harmonic transition-state theory on optB88-vdW//rev-vdW-DF2 gives the Langmuir–Hinshelwood step cyclo[CH(O)CHCHCHCHCH](a) + O(a) → cyclo[CCHCH(O)CHCHCH](a) + OH(a) over Ru(10-15) (remark: the same calculation in rev-vdW-DF2 missed its lab check on barriers) a log10 of the forward rate constant in s⁻¹ (200 °C, per site at unit coverages) of 0.6, a log10 of the forward rate constant in s⁻¹ (300 °C, per site at unit coverages) of 2.8, a log10 of the forward rate constant in s⁻¹ (400 °C, per site at unit coverages) of 4.3 and a log10 of the backward rate constant in s⁻¹ (300 °C, per site at unit coverages) of 6.1.
transition-state theory on r2SCAN+rVV10 predicts that the reaction O-H* + MoCl5 → O-MoCl4* + HCl on amorphous WO3 with an OH density of 4.1 nm⁻², as a model of native W oxide (1.46 nm² slab cell, gas phase at 10 Pa) (remark: not checked against measurements; one patch of a glass that a learned potential made) has a Arrhenius activation energy of desorption of the gaseous product (250 °C) of 0.31 eV, a log10 of the prefactor of desorption of the gaseous product in s⁻¹ (250 °C) of 14.9 and a log10 of the rate constant of desorption of the gaseous product in s⁻¹ (250 °C) of 11.9.